First-principles data

Formula & Symmetry & System & Method & Remark & Lowest optical phonon at the zone centre (negative if imaginary) [cm⁻¹] \\
\hline
tetragonal Pd$_{2}$AuZn$_{3}$ & #123 & 5 GPa & r²SCAN & - & 66.34 \\
cubic Mn$_{2}$FeSi & #216 & - & PET-OMat-S (machine-learned potential) & not the ground state & 258.9 \\